double perovskite Ba2ScNbO6 by the Bethe-Salpeter equation (on r²SCAN's bands) => binding energy of the lowest singlet exciton by the Bethe-Salpeter equation 0.599 eV, height of the first bright exciton above the lowest singlet 423 meV, separation of the lowest singlet from the first that isn't dark 423 meV, total oscillator strength of the first bright exciton 2.40 per nm³, best-polarised oscillator strength of the first bright exciton 2.4 per nm³, height of the lowest singlet exciton above the lowest triplet 116.3 meV
SrGa2P2 in P63/mmc, #194 by DFT (r2SCAN) => energy of formation -0.79 eV/atom
ordered BaMg0.5Cd1.5 in R-3m, #166 by r²SCAN+rVV10 => density 5.81 g/cm³, cohesive energy 1.98 eV/atom, states at Fermi level 1.057 per eV per atom
Zr7Nb in P-6m2 by DFT (r2SCAN) => energy of formation 0.09 eV/atom
Li3MgPt2Ge2 in P-4m2, #115 by DFT (r2SCAN) => energy of formation -0.65 eV/atom
Na2CaTeBr2 in I4/mmm, #139 by r²SCAN+rVV10 with independent particles and HSE06's gap, at 589 nm => birefringence at 589 nm, if that lies below the direct gap 0.142, refractive index at 589 nm, if that lies below the direct gap 2.04
CaO2 in Pa-3, #205 by hybrid DFT (HSE06) => computed band gap 5.74 eV
Rb2Au2Cd in C2/c, #15 by DFT (r2SCAN) => energy of formation -0.27 eV/atom